Computed values

FeCo4Ni in P3m1, biaxially strained by +1% in the (0001) plane by optB88-vdW → electronic DOS in a window of about ±0.2 eV centered on the Fermi energy 0.960 states/eV per atom, spin polarization near the Fermi level -62.63 %, largest local magnetic moment (spin contribution) 2.416 Bohr magnetons, E(ε) − E(0) 2.623 meV atom⁻¹, mean in-plane stress σ_∥ (positive = tensile) 3.953 GPa
HfTa2C3 in P-3m1, -3.6% biaxial strain in the (0001) plane, other dimensions held by DFT (PBE) → electronic DOS in a window of about ±0.2 eV centered on the Fermi energy 0.272 states/eV per atom, E(ε) − E(0) 75.32 meV atom⁻¹, mean in-plane stress σ_∥ (positive = tensile) -30.20 GPa